Computed values

GGA-PBEsol gives AlW6Ti (R-3m) a volume of 15 Å³ per atom.